TiRu$_3$ (space group P6$_3$/mmc, #194) was studied in DFT (LDA), where its density of electronic states g(E) within roughly 0.2 eV on either side of the Fermi level equals 1.161 states/eV per atom.
MnP-type NiSi (space group Pnma, #62) (+2.25% uniaxial strain along [010]) was studied in AM05, where its density of electronic states g(E) within roughly 0.2 eV on either side of the Fermi level equals 0.242 states/eV per atom, its strain energy equals 1.964 meV per atom and its uniaxial stress σ (positive in tension) equals 2.424 GPa.